Calculated properties

Task: estimate the rev-vdW-DF2 result for CH3CH2CH3 adsorbed on Ru(10-11).
Answer: change in zero-point energy upon adsorption -0.03 eV, net QTAIM charge on the adsorbate 0.00 e, Δφ on adsorption at 0.93 nm² per adsorbate -0.62 eV and highest adsorbate normal-mode frequency (harmonic approximation) 3010 1/cm

Q: What does DD-PBE0 on HSE06 geometries give for interstitial F in bixbyite In2O3 [Ia-3] (charge 0, spin 1/2, about C1 symmetry, nucleus: In with 6 O at 2.12 to 2.27 Å, 2.27 Å from the atom with the most spin) (remark: the isotropic part lacks core polarization)?
A: The ¹¹⁵In isotropic hyperfine constant is -58.6 MHz and the anisotropic ¹¹⁵In hyperfine interaction constant b (A∥ = a + 2b) is -1.98 MHz.

Q: What does DFT-r2SCAN give for an In atom (bonded to 6 O; 3.63 Å from the defect) at interstitial H (charge -1; as H on metal; nearest metals Ga at 1.7 Å, In at 1.9 Å, Zn at 2.2 Å, Ga at 3.0 Å and In at 3.4 Å) in a-In–Ga–Zn–O with cation ratio In:Ga:Zn = 3:1:2 (remark: not checked against measurements; a learned potential made the glass; the structure isn't a minimum in HSE06; usually not the lowest form at this charge; without the cell's charged background, about 0.2 eV higher per unit of positive charge; with the core hole its sign may differ)?
A: The initial-state In 1s core-level shift (CLS) from the mean In binding energy in the defect-free film is 0.04 eV and the initial-state chemical shift of the In 1s XPS binding energy from the same atom's defect-free value is -0.01 eV.

Task: estimate the PBEsol on r2SCAN geometries result for Ru at an Mo site in a-Mo₂C (site average) (remark: not checked against measurements; a learned potential made the glass; sites were chosen for an easy hop of the host's atom).
Answer: E_m into a neighbouring V_Mo 0.88 eV